First-principles data

Formula, Symmetry, System, Method, Surface energy [J m-2]
Sc4TaN5, C2/m, (101) surface, r2SCAN, 1.51